DFT results

| crystal | system | theory | remark | wave number (harmonic) [1/cm] |
|---|---|---|---|---|
| α-cristobalite SiO2(101) with 4.9 single silanols per nm² | band of the Al-O stretch of O bonded to two Al and C (mixed with the rock of CH3 bonded to C; skeletal bend at Al bonded to C and three O; one mode per cell) at the reacting site after the step O-SiMe3* + [AlMe2(OiPr)]2 → O-Al2Me3(OiPr)2* + SiMe4 (earlier: SiMe3(NMe2) binds at O-H and loses NMe2 as HNMe2), 1.6 nm² cell | rev-vdW-DF2 | such values missed their lab check in r2SCAN+rVV10; the product may have lower forms | 462 |